DFT results

At the r2SCAN ΔSCF on r2SCAN+rVV10 geometries level, a surface Hf atom (bonded to 6 O, and to Br of the adsorbate; 1.6 Å below the adsorbate-free surface's top heavy atom; one of 3 alike) beside intact adsorbed HfBr4 on monoclinic HfO2(-111) hydroxylated to 2.3 bridged and 2.3 terminal OH groups/nm² (coverage 0.76 per nm²) (remark: its lab check passed, but had no case like this; its calibration, in a metal, may not carry over; at best metastable, as a reacted form is lower; a bond of the surface opens; less sure for a transition metal in a compound) shows a Hf 4f7/2 core ionization energy (relative to the vacuum level of the surface with no adsorbate, calibrated using one experimental peak) of 21.46 eV.